[DFT-r2SCAN] L21 Mn2TiSi (remark: doubtful): total magnetic moment per atom = 0.50 Bohr magnetons per atom
[DFT-PBEsol] MoV2Si (space group Ama2) (remark: doubtful): bulk resistivity at room temperature = 85.0 μΩ cm